Mg3Pd (Cmcm) | r2SCAN | average volume of magnesium atoms by Bader partitioning 9.7 Å^3 | average volume of palladium atoms by Bader partitioning 49.6 Å^3